First-principles data

r²SCAN-L predicts that Ba2PbBr3I3 in P-62m (remark: doubtful: the cell and its end members may not have kept one structure) has a BaBrI–PbBrI mixing energy (P-62m endmembers as reference) of 9.526 meV per atom.